Computed values

We ran DFT (r2SCAN) on tetragonal KN3 (space group I4/mcm) and found that its net magnetic moment μ is 0.00 μB per atom.